Si (elemental silicon) (space group Fd-3m), La interstitial at the interstitial-type Frank partial dislocation, Burgers vector 1/3⟨111⟩, line along ⟨110⟩, fault plane (111), core structure: 5/7 ring, with every atom fourfold, one defect per 15.4 Å of line
functional: r²SCAN
shortest interatomic distance from La in the bulk crystal (charge state +1): 2.91 Å
Löwdin charge of La in the bulk, charge state +1: 0.60 e

Hf (hafnium metal) (space group P63/mmc), La substituting for Hf at the I2 intrinsic stacking fault on (0001)
functional: r²SCAN
nearest-neighbour distance of La at the site closest to the fault plane: 3.233 Å
nearest-neighbor distance of La far from the fault: 3.219 Å
V_rel (far from the fault): 9.6 Å^3

interstitially incorporated La in amorphous InGaZnO4, charge state +3, ground-state site in each structural model, averaged over models
functional: r²SCAN
remark: this method missed its lab check; a learned potential made the glass
shortest interatomic distance from La: 2.30 Å

an extra La atom in amorphous AlN, charge +1, mean over cells' lowest sites
functional: r²SCAN
remark: this method missed its lab check; a learned potential made the glass
shortest interatomic distance from La: 2.34 Å

an extra La atom in amorphous SiBCN with 8% H, charge +3, mean over cells' lowest sites
functional: r²SCAN
remark: this method missed its lab check; the glass is a bond-switching model; the guest binds to a flaw of the glass in some cells
shortest interatomic distance from La: 2.39 Å